DFT results

r²SCAN run on Al4NiZn (space group No. 140), spin-orbit: if heavy finished: r2SCAN electron-phonon resistivity at 300 K in the lowest-resistivity direction, including any SOC correction = 14.04 μΩ·cm, maximum-to-minimum directional resistivity ratio from r2SCAN with any spin-orbit coupling correction = 1.27, phonon-limited resistivity at 77 K from the Ziman formula (r2SCAN, including any spin-orbit correction) = 1.96 μΩ·cm, temperature coefficient of the phonon-limited resistivity at 300 K (r2SCAN, with any spin-orbit correction) = 0.386 % per K, r2SCAN Drude scattering time τ of electrons at 300 K, including any SOC correction = 11.9 fs, unscreened free-carrier plasma energy (r2SCAN meta-GGA, any SOC correction included) = 5.02 eV